Calculated properties

With LAK with a full core hole on r²SCAN geometries, we obtain for an O atom (neighbours Ga at 1.85 Å (which has 4 O), Ga at 1.91 Å (5 O), Ga at 1.96 Å (5 O); 2.31 Å from the defect) at an O vacancy (charge +2; the missing O was bonded to 4 Ga; nearest metals Ga at 2.1 Å, Ga at 2.2 Å, Ga at 2.3 Å, Ga at 2.5 Å and Ga at 3.4 Å) in amorphous Ga2O3 (remark: such values missed their lab check; a learned potential made the glass) an O K-edge absorption onset shift relative to the same atom without the defect of 0.57 eV and an O K-edge XANES centroid shift (same atom, with defect minus without) of -0.08 eV.